Calculated properties

Compound, System, Method, Remark, "Infrared intensity per cell, sum of the two in-plane polarizations [km/mol]"
(101) surface of α-cristobalite SiO2 with 4.9 Q³ silanols/nm², "band of the bend of OH bonded to Si (mixed with the Si-O stretch of OH bonded to Hf and Si; motion of the slab's own bonds; one mode per cell) at the reacting site after the step O-Hf(OMe)3* + H2S → O-Hf(OMe)2(SH)* + MeOH (earlier: Hf(OMe)4 monomer binds at O-H and loses OMe as MeOH), cell area 1.6 nm²", PBEsol, "not checked against measurements; the product may have lower forms; less sure, as it couples to atoms that were held; rough, from few k-points", 300